The (11-20) surface of CdZn4SeTe4 (R3m) (8.6 Å film) was studied in PBEsol+D3(BJ), where its IP equals 5.35 eV.
The (101) surface of Nb1 Sn2 (I4/mcm, no. 140) (8.6 Å thick film) was studied in DFT-HSE06, where its DOS near E_F (about ±0.2 eV) equals 0.347 states/eV per atom.